Computed values

When a surface C atom (bonded to 3 H, and to B of the adsorbate; 2.0 Å below the adsorbate-free surface's top heavy atom) beside reacted BF3 (split into CH3BF2 (with CH3 from the slab, with no bond to the surface) and F (on Si)) on am-SiO2 with a surface concentration of 4.1 Si-CH3 moieties per nm² (surface concentration Γ = 0.69 nm⁻²) is calculated with PBEsol ΔSCF on r2SCAN+rVV10 geometries (remark: its lab check passed, but had no case like this; one small patch, and a learned potential made the glass; other products may be lower), the core-level C 1s binding energy (from the vacuum level of the adsorbate-free surface, calibrated to one measured line) is 289.10 eV.